Crystal & Symmetry & Functional & Remark & top zone-centre optical mode [cm-1] \\
\hline
In4Al4NAs7 & No. 160 & MACE-MPA-0+D3(BJ) (machine-learned potential) & without LO-TO splitting & 677 \\
Y2Pd4AlGa3 & Amm2 & HSE & without LO-TO splitting & 323 \\
Zr2Te & P-3m1 & HSE12s & without LO-TO splitting & 246 \\
PbSn4Te5 & No. 166 & PET-OMat-S (machine-learned potential) & without LO-TO splitting & 137 \\